Calculated properties

Hf3N7Ti4 (R-3m) by rev-vdW-DF2 → density of states within about 0.4 eV of the Fermi level 0.368 states/eV per atom
La2Rh3Zn (R-3m), neutral Rh vacancy, 24-atom cell by optPBE-vdW → density of states within about 0.4 eV of the Fermi level 0.535 states/eV per atom
CaRh3Sn2 (P6mm) by PBEsol → density of states within about 0.4 eV of the Fermi level 0.533 states/eV per atom
4Hb-tantalum diselenide (P6_3/mmc), Ga dopant on a Ta site (site 2 of 2), site fraction 1/12 by TM → density of states within about 0.4 eV of the Fermi level 0.537 states/eV per atom
Mo2N6TaW3 (Cm), neutral Ta antisite on the W site (site 3 of 3), calculated in a cell of 36 atoms by HSE06 → density of states within about 0.4 eV of the Fermi level 0.387 states/eV per atom
AlSi2Y (P-3m1), neutral Si vacancy defect (3-fold site), calculated in a cell of 32 atoms by HSE06 (remark: doubtful) → density of states within about 0.4 eV of the Fermi level 0.191 states/eV per atom
GaMg5Sn (P4/mmm), Zn dopant on a Ga site, site fraction 1/8 by r2SCAN (remark: doubtful) → density of states within about 0.4 eV of the Fermi level 0.250 states/eV per atom
AgLa2Pt3Sn4 (P-4m2), neutral Pt vacancy defect (5-fold site), calculated in a cell of 30 atoms by PBEsol → density of states within about 0.4 eV of the Fermi level 0.494 states/eV per atom